Relaxed structures from a DFT study of the gas-phase protolysis Hf(CH3O)2(NH2)2 + NH3 → Hf(CH3O)(NH2)3 + CH3OH

They can include metastable forms and fragments. Learned potentials proposed many of the starting structures.

A free molecule (2 C, 10 H, 1 Hf, 2 N and 2 O atoms, singlet), relaxed in ωB97X-D3(BJ):
17
pbc="F F F"
Hf -0.281 0.498 -0.06
C -0.232 -1.9 -2.341
H 0.376 -2.754 -1.993
H 0.122 -1.615 -3.348
H -1.28 -2.237 -2.429
O -0.124 -0.822 -1.463
C 1.49 -0.341 2.608
H 0.958 -0.338 3.576
H 2.303 0.405 2.661
H 1.946 -1.338 2.471
O 0.61 -0.049 1.566
N -2.219 0.88 0.508
H -2.631 0.622 1.394
H -2.926 1.327 -0.059
N 0.475 2.225 -0.877
H 0.413 3.15 -0.474
H 0.999 2.285 -1.74

A free molecule (1 C, 9 H, 1 Hf, 3 N and 1 O atoms, singlet), relaxed in ωB97X-D3(BJ):
15
pbc="F F F"
Hf 0.536 -0.051 -0.176
C -2.609 0.256 0.86
H -2.656 0.786 1.829
H -3.21 0.826 0.129
H -3.078 -0.736 0.989
O -1.291 0.13 0.427
N 1.783 1.248 0.808
H 1.58 2.205 1.062
H 2.679 0.994 1.203
N 1.248 -1.949 0.145
H 1.761 -2.491 -0.537
H 1.076 -2.531 0.954
N 0.705 0.334 -2.185
H 1.422 0.914 -2.6
H 0.052 0.064 -2.908

The reactants' complex (2 C, 13 H, 1 Hf, 3 N and 2 O atoms, singlet), relaxed in ωB97X-D3(BJ):
21
pbc="F F F"
Hf -0.198 0.425 0.05
C 0.659 -2.264 -1.396
H 1.158 -2.552 -0.451
H 1.426 -2.267 -2.193
H -0.079 -3.052 -1.638
O 0.04 -1.014 -1.303
C 1.427 -0.811 2.672
H 2.257 -0.15 2.98
H 1.853 -1.804 2.435
H 0.747 -0.929 3.535
O 0.752 -0.284 1.575
N -2.113 0.576 0.859
H -2.316 0.265 1.8
H -2.953 0.993 0.484
N 0.909 2.157 -0.297
H 1.728 2.381 0.254
H 0.743 2.926 -0.93
N -1.39 1.29 -1.879
H -0.723 1.316 -2.643
H -2.096 0.6 -2.117
H -1.832 2.199 -1.797
